First-principles data

Task: estimate the r²SCAN result for BeW2B in Amm2.
Answer: L* 74, colour parameter a* 2, CIE 1976 b* coordinate -1 and C*_ab 2

Q: What does r²SCAN+U+rVV10 give for V2NaBr6 in C2/m?
A: The L* is 41, the colour parameter a* is -1, the CIE 1976 b* coordinate is -2 and the C*_ab is 2.

Q: What does r²SCAN give for Zr4Ir3Pd in Pm?
A: The L* is 76, the colour parameter a* is 1, the CIE 1976 b* coordinate is -2 and the C*_ab is 2.

Q: What does r²SCAN give for YMgPd2 in P4/mmm?
A: The L* is 78, the colour parameter a* is 1, the CIE 1976 b* coordinate is 9 and the C*_ab is 9.

Q: What does r²SCAN give for BeHfSi in P63/mmc?
A: The L* is 76, the colour parameter a* is 0.00, the CIE 1976 b* coordinate is 2 and the C*_ab is 2.

Task: estimate the r²SCAN result for LaZrTaN3 in P21/m.
Answer: L* 65, colour parameter a* 1, CIE 1976 b* coordinate -1 and C*_ab 1

Q: What does r²SCAN give for PuSe2 in P4/nmm?
A: The L* is 67, the colour parameter a* is 3, the CIE 1976 b* coordinate is 20 and the C*_ab is 20.

Task: estimate the r²SCAN+rVV10 result for InEu3O in Pm-3m.
Answer: L* 73, colour parameter a* -6, CIE 1976 b* coordinate 3 and C*_ab 7

Task: estimate the r²SCAN result for LaNiRhIn in Pmma.
Answer: L* 76, colour parameter a* 4, CIE 1976 b* coordinate 2 and C*_ab 4

Q: What does r²SCAN give for GaIrHfSc in P4mm?
A: The L* is 77, the colour parameter a* is 2, the CIE 1976 b* coordinate is 2 and the C*_ab is 3.

Task: estimate the r²SCAN+rVV10 result for Mo2TiTe6 in C2/m.
Answer: L* 69, colour parameter a* -1, CIE 1976 b* coordinate -4 and C*_ab 4

Q: What does r²SCAN give for In5Ag4 in C2/m?
A: The L* is 92, the colour parameter a* is 0.00, the CIE 1976 b* coordinate is -1 and the C*_ab is 1.

Task: estimate the r²SCAN result for Ni3Sr2P3 in Immm.
Answer: L* 73, colour parameter a* -5, CIE 1976 b* coordinate 6 and C*_ab 7

Q: What does r²SCAN give for CuPt3Sr2Si4 in P-4m2?
A: The L* is 82, the colour parameter a* is 0.00, the CIE 1976 b* coordinate is 13 and the C*_ab is 13.

Task: estimate the r²SCAN+rVV10 result for AuCa2Sb in P4/mmm.
Answer: L* 79, colour parameter a* 6, CIE 1976 b* coordinate 11 and C*_ab 12

Task: estimate the r²SCAN result for Cr2CaP2 in I4/mmm.
Answer: L* 69, colour parameter a* -2, CIE 1976 b* coordinate 4 and C*_ab 5